First-principles data

Calculations on the aqueous conversion of [LaCl(H2O)7]²⁺ (square antiprismatic, singlet) to [LaCl(H2O)6]²⁺ (capped octahedral, singlet) (atom balance closed with H2O(liq)) with PBE0-D3(BJ)/SMD//B3LYP-D4 with no outer waters (remark: not checked against measurements) yield a ΔG°(25 °C) of 4.6 kJ mol⁻¹. Calculations on the aqueous conversion of [Ti(H3SiO4)(OH)3(H2O)2] (distorted octahedral, singlet, ligand bound by 1 O, protonated at O ×3) to [Ti(H3SiO4)(OH)3] (tetrahedral, singlet, ligand bound by 1 O, protonated at O ×3) (balanced by liquid water; ligand, in any protonation state: silicate) with LC-ωPBE-D3(BJ)/SMD//B3LYP-D4 with no outer waters (remark: not checked against measurements) yield a ΔG°(25 °C) of -15.9 kJ mol⁻¹. With r²SCAN-D4/SMD//B3LYP-D4 with no outer waters, we obtain for the aqueous conversion of [Cu(C2H7NO)(H2O)4]²⁺ (octahedral, doublet, ligand bound by 1 alcohol OH and 1 amine N, protonated at coordinated alcohol O) to [Cu(C2H7NO)(H2O)4]²⁺ (square pyramidal, doublet, ligand bound by 1 amine N, protonated at alcohol O) (ligand, in any protonation state: ethanolamine) (remark: not checked against measurements) a ΔG°(25 °C) of 25.3 kJ mol⁻¹. Calculations on the aqueous conversion of [Ta(OH)3(H2O)3]²⁺ (octahedral, singlet) to [Ta(OH)3(H2O)4]²⁺ (pentagonal bipyramidal, singlet) (balanced by liquid water) with ωB97M-V/SMD//B3LYP-D4 with 12 explicit outer waters and a learned potential's vibrations (remark: not checked against measurements; unsure by about 10 kJ/mol) yield a ΔG°(25 °C) of 48.0 kJ mol⁻¹. Calculations on the aqueous conversion of [Fe(SO3)(H2O)5]⁺ (octahedral, sextet, ligand bound by 1 O) to [Fe(HSO3)(OH)(H2O)4]⁺ (octahedral, sextet, ligand bound by 1 O, protonated at O) (balanced by liquid water; ligand, in any protonation state: sulfite) with ωB97M-V/SMD//B3LYP-D4 with no outer waters (remark: not checked against measurements) yield a ΔG°(25 °C) of 4.5 kJ mol⁻¹. With r²SCAN-D4/SMD//B3LYP-D4 with no outer waters, we obtain for the aqueous conversion of [Hf(C2H4NO2)2(OH)2(H2O)] (pentagonal bipyramidal, singlet, ligand bound by 2 amine N and 2 carboxyl O) to [Hf(C2H4NO2)(C2H5NO2)(OH)3(H2O)] (capped octahedral, singlet, ligand bound by 1 amine N and 2 carboxyl O, protonated at amine N) (balanced by liquid water; ligand, in any protonation state: glycinate) (remark: not checked against measurements) a ΔG°(25 °C) of 11.4 kJ mol⁻¹. With LC-ωPBE-D3(BJ)/SMD//B3LYP-D4 with no outer waters, we obtain for the aqueous conversion of [In(C2H3O3)(H2O)4]²⁺ (octahedral, singlet, ligand bound by 1 alcohol OH and 1 carboxyl O, protonated at coordinated alcohol O) to [In(C2H3O3)(H2O)6]²⁺ (dodecahedral, singlet, ligand bound by 1 alcohol OH and 1 carboxyl O, protonated at coordinated alcohol O) (balanced by liquid water; ligand, in any protonation state: glycolate) (remark: not checked against measurements) a ΔG°(25 °C) of 36.6 kJ mol⁻¹. Calculations on the aqueous conversion of [Ni(SO4)2(H2O)4]²⁻ (octahedral, triplet, ligand bound by 2 sulfuryl O) to [Ni(SO4)2(H2O)3]²⁻ (octahedral, triplet, ligand bound by 3 sulfuryl O) (balanced by liquid water; ligand, in any protonation state: sulfate) with ωB97M-V/SMD//B3LYP-D4 with no outer waters (remark: not checked against measurements) yield a ΔG°(25 °C) of 7.6 kJ mol⁻¹.